Calculated properties

Sb2S3 (space group C2/m, #12), point defect P_S (3-fold site), on 1 of 18 sublattice sites / r²SCAN+rVV10 (remark: doubtful: it includes the strain energy of another functional's geometry) / substitution energy 1.6 eV
BiSbSTe2 (space group R3m, #160) / DFT-LDA / isotropic shear modulus μ (Hill approximation) 28.44 GPa / E_Hill 71.21 GPa / elastic modulus C11 92.99 GPa / elastic modulus C12 27.13 GPa / elastic modulus C13 33.52 GPa
A-type Sc2O3, (0001) slab, 5.6 Å thick layer / rigid-ion Morse (force field) / surface energy 0.5 J/m2
InGa3Al2N6 (space group Cm, #8), point defect V_Al^0 (site 2 of 2), calculated in a cell of 36 atoms / PBE+D3 / total magnetization of the cell 3 μB / maximum atom-resolved spin moment 0.678 μB
HfOS (space group P213, #198) / SevenNet-0 (machine-learned potential) / volume per atom 15 Å^3/atom
AsSbBr3I3, two-dimensional (2D) nanosheet / PBE0@PBE / calculated bandgap energy 4.4 eV
rock-salt InN, point defect H_i^0, 32-atom host supercell, In-rich regime / GGA-PBEsol / E_f 1.0 eV
Be3ZnO4 (space group Amm2, #38), point defect N_O (next to 4 Be), on 1 of 16 sublattice sites / GGA-PBEsol / total magnetization of the cell 1 μB / maximum atom-resolved spin moment 0.741 μB
NbWSe4 (space group P-6m2, #187), point defect Sb_W, on 1 of 4 sublattice sites / r²SCAN+D3(BJ) / a 3.471 Å / lattice parameter c 12.79 Å / average bond length at the dopant site (6 nearest neighbors) 2.699 Å / relative change in mean atomic volume 4.599 %
CrTiHfN3 (space group I4mm, #107), (110) slab, 6.5 Å thick layer / PET-OMat-S (machine-learned potential) / surface energy 1.0 J/m2
Si7Ge (space group P-43m, #215) / r2SCAN meta-GGA / transverse elastic wave velocity in the polycrystal 4.953 km/s / elastic Debye temperature θD 595.4 K
Ta3Ge4Si2 (space group C2, #5) / PET-OMat-S (machine-learned potential) / volume per atom 16 Å^3/atom